First-principles data

- La$_{2}$Pd$_{4}$CuGa$_{3}$ (P$\bar{4}$m2), neutral gallium antisite on the palladium site (site 2 of 3), 30-atom cell, from the pure elements: SevenNet-0 (machine-learned potential) (remark: doubtful: it relaxed to a cell whose proportions differ from the given one's by over 8%) formation energy 0.3 eV